First-principles data

1. zinc-blende boron phosphide [F-43m, #216], substitutional Cd impurity at the B site: DFT-HSE06 nearest-neighbour distance d_NN of Cd (neighbour: P), charge +1 2.26 Å, Cd dopant offset from the lattice site at q = +1 0.09 Å, nearest-neighbour distance d_NN of Cd (neighbour: P), charge -1 2.26 Å, Cd dopant offset from the lattice site at q = -1 0.06 Å